{"compound": "freestanding (101)-oriented tetragonal HfO₂ (P42/nmc) thin film with a thickness of 6 cation layers", "system": "bare slab with 2 Nd replacing Hf in the second cation layer and 1 oxygen vacancy per 45 Å² in-plane cell, indices in the 3.6 × 3.6 × 5.2 Å basis", "method": "r2SCAN+rVV10", "remark": "this method missed its lab check; the doped film is only metastable; includes the doped film's leaving its phase with the dopants in the middle", "segregation energy from the film's middle (negative if favorable) [eV per Nd]": 0.09}